DFT results

compound, symmetry, system, functional, result
WO3, "Pm-3m, cubic", "neutral W-site vacancy, 32 atoms/cell", PBEsol, net magnetic moment of the simulation cell (spin only) 6 μB; maximum local spin moment 0.718 μB
MgAl2H8, P-3m1, "sheet, 2 layers", PBEsol+D3(BJ), electron affinity (EA) 3.2 eV